Computed values

[r²SCAN+rVV10] BaSrMgAs2 (Cmc21): mean Bader basin volume (Ba) = 30.7 Å³, mean Bader basin volume (Sr) = 20.0 Å³, mean Bader basin volume (Mg) = 7.5 Å³, mean Bader basin volume (As) = 46.3 Å³
[r2SCAN meta-GGA] K3TeF7 (Cm): r2SCAN gap without the coupling = 4.83 eV
[r²SCAN+U+rVV10] Rb2CdCrCl6 (I4/mmm): mean spins with what they induce (Cr) = 4 μB
[r²SCAN+U] Ca2ScWO6 (C2/m): elastic constant (C11) = 277 GPa, elastic constant (C12) = 90.2 GPa, elastic constant (C13) = 138 GPa, elastic constant (C22) = 276 GPa, elastic constant (C23) = 123 GPa, elastic constant (C33) = 268 GPa
[r2SCAN meta-GGA] Ba2AgZn (Amm2): reflectance (450 nm) = 43 %, reflectance (550 nm) = 58 %, reflectance (633 nm) = 65 %, reflectance (650 nm) = 67 %
[r²SCAN+rVV10] RbRaAsS4 (P21/m): volume = 30.2 Å³ per atom
[r2SCAN meta-GGA] Ag6InO8(NO3) (Fmm2): formation energy = -0.41 eV per atom
[r²SCAN+U] AgZnFeF6 (P-31c): elastic constant (C11) = 111 GPa, elastic constant (C12) = 69.7 GPa, elastic constant (C13) = 39.8 GPa, elastic constant (C33) = 46.2 GPa, elastic constant (C44) = 14.5 GPa, elastic constant (C15) = 6.0 GPa